Calculations on a (100)-oriented AlGa₄P₅ surface (Imm2, #44) (7.8 Å thin film) with HSE06@PBE yield an ionization potential of 5.91 eV.
With r²SCAN+D3(BJ), we obtain for a Sb atom occupying a Si lattice site (Sb_Si) (site 5 of 5) in GeSi₅N₈ (Pm, #6) (Sb doping level: 20%) a net spin moment of the cell of 0.998 μB and a largest spin moment on one atom of 0.285 μB.